Computed values

Q: What does GGA-PBEsol give for a two-dimensional crystal of VReS4 (strained +2% along both in-plane axes)?
A: The electron effective mass is 0.51 m_0.

Q: What does LDA give for a two-dimensional crystal of SnPbSSe (strained -1.5% along both in-plane axes)?
A: The electron effective mass is 0.15 m_0.

Q: What does GGA-PBEsol give for LuAgTa4O12 (No. 2)?
A: The electron effective mass is 1.49 m_0.

Q: What does PBE+D3(BJ) give for In4Se3S (P3m1)?
A: The electron effective mass is 0.09 m_0.

Task: estimate the GGA-PBE result for Ga3AlO6 (No. 146) (ε_biax = +3% in the (0001) plane).
Answer: electron effective mass 0.23 m_0

Task: estimate the WC result for half-Heusler TaFeSb (No. 216) (+1% biaxial strain in (001), no Poisson relaxation) (remark: doubtful).
Answer: electron effective mass 0.34 m_0

Q: What does GGA-PBEsol give for MgCd2Te3 (No. 156)?
A: The electron effective mass is 0.09 m_0.

Q: What does SCAN give for NaNbN2 (No. 166) (ε_biax = +2% in the (0001) plane)?
A: The electron effective mass is 0.66 m_0.

Q: What does GGA-PBE give for Pb2HfTiO6 (No. 99) (remark: doubtful)?
A: The electron effective mass is 0.50 m_0.

Q: What does PBEsol+U give for ZnAl2O4 spinel (Fd-3m) (+2.4% biaxial strain in the (001) plane)?
A: The electron effective mass is 0.34 m_0.

Q: What does GLLB-SC give for HgZnS2 (No. 156)?
A: The electron effective mass is 0.12 m_0.

Q: What does revPBE give for ilmenite-type magnesium metastannate (No. 148)?
A: The electron effective mass is 0.27 m_0.

Task: estimate the GGA-PBE result for KFeCr2O8 (No. 12) (ε_biax = -2% in the (001) plane) (remark: doubtful).
Answer: electron effective mass 1.08 m_0

Task: estimate the LDA result for YScTa2O8 (No. 3) (remark: doubtful).
Answer: electron effective mass 2.60 m_0

Q: What does LDA give for cubic CsPbBr3 (Pm-3m) (at 1.5 GPa)?
A: The electron effective mass is 0.18 m_0.

Task: estimate the GGA-PBEsol result for CaMgZnN2 (No. 13) (fixed SrMgZnN2 cell).
Answer: electron effective mass 0.13 m_0

Q: What does PBE+D3(BJ) give for ZnSnO2 (No. 74)?
A: The electron effective mass is 0.24 m_0.

Task: estimate the GGA-PBEsol result for InGa2P3 (No. 8) (+1.5% [100] uniaxial strain).
Answer: electron effective mass 0.11 m_0

Task: estimate the GGA-PBEsol result for β-silicon nitride (ε_biax = +2% in the (10-10) plane).
Answer: electron effective mass 0.50 m_0
Measurements on Si3N4 (amorphous) find an electron mass of 0.5 m_e (film, approximate value).

Task: estimate the LDA result for ZrSn2S6 (No. 12) (ε_biax = -0.75% in the (001) plane).
Answer: electron effective mass 0.68 m_0

Task: estimate the WC result for ZrSi5C6 (No. 157).
Answer: electron effective mass 0.56 m_0

Q: What does r²SCAN give for Ga2Al2SbPAs2 (Aem2) (-4.5% biaxial strain in the (010) plane, other dimensions held)?
A: The electron effective mass is 0.23 m_0.

Task: estimate the GGA-PBEsol result for GeSiO4 (P21) (+0.75% biaxial strain in the (001) plane).
Answer: electron effective mass 0.57 m_0

Q: What does r²SCAN give for GeHfO4 (P63mc)?
A: The electron effective mass is 0.69 m_0.

Q: What does GGA-PBEsol give for double perovskite Rb2AgSbCl6 (ε_biax = +1.2% in the (111) plane)?
A: The electron effective mass is 0.35 m_0.

Task: estimate the GGA-PBEsol result for titanium orthosilicate (TiSiO4) (No. 109).
Answer: electron effective mass 1.87 m_0

Task: estimate the GGA-PBE result for MnTi2SnO6 (R3) (remark: doubtful).
Answer: electron effective mass 2.41 m_0

Task: estimate the GGA-PBEsol result for SrAu2O4 (No. 88).
Answer: electron effective mass 2.28 m_0

Q: What does revTPSS give for CsCu2Br3 (No. 63)?
A: The electron effective mass is 0.33 m_0.

Task: estimate the GFN1-xTB (tight binding) result for silicon carbide (SiC) (No. 156) (+3% biaxial strain in (10-10), no Poisson relaxation).
Answer: electron effective mass 0.64 m_0
When unstrained SiC (α, P63mc) is measured, the electron mass is 0.6 m_e (averaged effective mass).

Task: estimate the GGA-PBEsol result for Bi4PO4Cl (No. 12) (remark: doubtful: the gap is so narrow that the bands may be inverted).
Answer: electron effective mass 0.16 m_0

Task: estimate the GGA-PBE result for AgMgHBr2 (No. 47).
Answer: electron effective mass 0.33 m_0